At the r2SCAN meta-GGA level, Hf2Ni3Si4 (Cmce) shows a net magnetization of 0.00 μB/atom.